First-principles data

TaAs2 (P-1)
functional: r²SCAN
theoretical band gap: 0.00 eV